Formula, Symmetry, System, Theory, Remark, Result, observed
Mg2MnI6, -, "neutral Mg vacancy (V_{Mg}) in a sheet, simulation box of 36 atoms", HISS, -, theoretical largest energy gap near the Fermi level 3.785 eV; theoretical occupied-unoccupied gap 0.044 eV; total magnetization of the cell 18 μB; maximum spin magnetic moment on a single atom 4.736 μB, -
(010) SrTaF7 surface, "P21/m, #11", 10.8 Å thick, r²SCAN, -, VBM depth below vacuum 9.58 eV, -
Sc2IrCo, "Fm-3m, #225", -, GGA-PBEsol, -, electronic DOS in a window of about ±0.2 eV centered on the Fermi energy 0.344 states/eV per atom; avg. Fermi velocity v_F 4.623 10⁵ m/s; spin polarisation of the electronic states near the Fermi level 33.89 %; maximum spin magnetic moment on a single atom 0.411 μB, -
Mg2GeO4 (magnesium orthogermanate), "Pbam, #55", "(010) surface, 13.5 Å thick", r²SCAN, -, "theoretical direct gap E_g,dir 4.001 eV", "Mg2GeO4 (spinel, Fd-3m): optical gap 5.1 eV (film, spectroscopic ellipsometry)"
ZrNbAlC, P-6m2, -, SevenNet-l3i5 (machine-learned potential), without LO-TO splitting, top zone-centre optical mode 536 cm^-1, -
Ga4SnSb2Se, "I-42m, #121", "substitutional S impurity at the Sb site (S_{Sb}), 1/8 substitution", GGA-PBEsol, doubtful, substitution energy E_sub -0.28 eV, -
BaTeO4 (barium tellurate), "P21/c, #14", "substitutional H impurity at the O site (H_{O}) (site 3 of 4), 1/32 substitution", r2SCAN+D3(BJ)-ATM, doubtful: it includes the strain energy of another functional's geometry, substitution energy E_sub 3.72 eV, -
Zn2CuAg, "Imma, #74", -, HSE12, -, V/N 14.7 Å³ per atom, -
La4Rh, I41/amd, -, r²SCAN, -, electronic DOS in a window of about ±0.4 eV centered on the Fermi energy 1.164 states/eV per atom, -
Nb4GaGe, P4/mcc, -, HSE, doubtful: it includes the strain energy of another functional's geometry, formation enthalpy -0.42 eV per atom, -
MnCo2Bi3S6, C2/m, -, PBEsol+DMFT, -, largest persistent d-electron local moment in the paramagnet 2.502 μB; highest instantaneous on-site magnetic moment of the d electrons 2.839 μB, -
TiTaW6, "P4/mmm, #123", -, rVV10, -, electronic DOS in a window of about ±0.4 eV centered on the Fermi energy 0.601 states/eV per atom, -